DFT results

## FeReO₅ [P4/n]
r²SCAN+U+rVV10 results
largest atomic moment: 3.77 μB
magnetisation: 0.00 T
lead of parallel spins over the best other order: -40 meV per magnetic atom

## Fe₈Ga [I4/mmm]
r2SCAN meta-GGA results
largest atomic moment: 2.78 μB
magnetisation: 2.26 T
size of the spin polarisation at Fermi level: 40 %
lead of parallel spins over the best other order: 218 meV per magnetic atom

## CoTeS [Pca21]
r2SCAN meta-GGA results
largest atomic moment: 1.11 μB
magnetisation: 0.22 T
size of the spin polarisation at Fermi level: 95 %
lead of parallel spins over the best other order: 89 meV per magnetic atom

## FeNiGa6 [Pmn21]
r²SCAN+rVV10 results
largest atomic moment: 0.69 μB
magnetisation: 0.00 T
size of the spin polarisation at Fermi level: 0.00 %
lead of parallel spins over the best other order: -8 meV per magnetic atom